Simulation summary

SrSnO (P2_1/m)
functional: r²SCAN
crystal density: 5.08 g cm⁻³
energy above the lowest-energy combination of other phases: 82 meV per atom
energy of cohesion: 4.53 eV atom⁻¹
total density of states (TDOS) at E_F: 0.02 per eV per atom

Mn4O3(SO4) (P1)
functional: r²SCAN+U
compression modulus: 35 GPa

BaIrTe3 (P2_1/c)
functional: r²SCAN
magnetic moment: 0.00 μ_B/atom

Mg2CoSe3 (Cmc21)
functional: r²SCAN+rVV10
crystal density: 3.89 g cm⁻³
energy above the lowest-energy combination of other phases: 59 meV per atom
energy of cohesion: 3.81 eV atom⁻¹

La3Th2Ga3 (P4/mbm), spin polarization neglected
functional: r²SCAN
crystal density: 7.86 g cm⁻³
energy of cohesion: 4.48 eV atom⁻¹
total density of states (TDOS) at E_F: 0.891 per eV per atom

Sc3O4 (Cmcm)
functional: r²SCAN
magnetic moment: 0.00 μ_B/atom

Mn3RhN (Amm2)
functional: r²SCAN
magnetic moment: 0.00 μ_B/atom

CrRuTe3 (Pm)
functional: r²SCAN+rVV10
crystal density: 7.68 g cm⁻³
energy above the lowest-energy combination of other phases: 60 meV per atom
energy of cohesion: 3.95 eV atom⁻¹
total density of states (TDOS) at E_F: 0.23 per eV per atom